Simulation summary

formula & space group & theory & enthalpy of formation [eV per atom] \\
\hline
BHS & R3m & r2SCAN+rVV10 & -0.4 \\